DFT results

rev-vdW-DF2 run on SiF4/Ir(100) (remark: this method missed its lab check) finished: ΔE_ads (negative for stable adsorption) = -0.21 eV, reaction energy to form it from the gases HF, SiH4 and H2 = -5.36 eV
RPBE//rev-vdW-DF2 run on SiH4* on Si-terminated RhSi(011) (MnP prototype, b < a < c) at a preadsorbed Si coverage of 15.2 nm⁻², 1.58 nm² surface supercell (remark: the same calculation in rev-vdW-DF2 missed its lab check on clean surfaces) finished: ΔE_ads (negative for stable adsorption) = 0.16 eV
r2SCAN+rVV10//rev-vdW-DF2 run on RuCl2(CO)3 adsorbed on O-precovered Ru(0001) with 10.1 O atoms per nm², 1.59 nm² surface supercell (remark: the same calculation in rev-vdW-DF2 missed its lab check on clean surfaces) finished: ΔE_ads (negative for stable adsorption) = -3.16 eV
rev-vdW-DF2 run on AlClF2 on Al-terminated Ni2Al3(10-11) (remark: this method missed its lab check) finished: ΔE_ads (negative for stable adsorption) = -2.58 eV, formation energy w.r.t. Al(s) + HCl(g) + HF(g) + H2(g) = -6.07 eV
HSE06-D3//r2SCAN+rVV10 run on ZrCp(NMe2)3 adsorbed on hydroxylated monoclinic HfO2(001), with 7.6 bridging OH per nm², intact molecule, surface coverage 0.95 nm^-2 (remark: not checked against measurements; at best metastable, as a reacted form is lower in r2SCAN+rVV10) finished: binding energy to the surface (negative if bound) = -1.60 eV
optB88-vdW//rev-vdW-DF2 run on F on PtSi(011) (b < a < c), Si-terminated and precovered with 10.1 Si adatoms/nm², 1.58 nm² surface supercell (remark: the same calculation in rev-vdW-DF2 missed its lab check on clean surfaces) finished: ΔE_ads (negative for stable adsorption) = -5.54 eV, coverage-induced change in adsorption energy from the clean surface (positive if weaker) = 0.11 eV
r2SCAN+rVV10 run on SiH2(NEt2)2 adsorbed on bare GaN(10-10), intact molecule, surface coverage 0.55 nm^-2 (remark: not checked against measurements; partly dissociated, with a bond stretched by over 18%) finished: binding energy to the surface (negative if bound) = -3.84 eV
r2SCAN+rVV10//rev-vdW-DF2 run on Rh(C2H4)2(acac)* on Rh(211) with 4.5 pre-adsorbed Si* per nm², 1.78 nm² cell, acac: acetylacetonate (remark: the same calculation in rev-vdW-DF2 missed its lab check on clean surfaces; the slab's lower magnetic state isn't used) finished: ΔE_ads (negative for stable adsorption) = -3.77 eV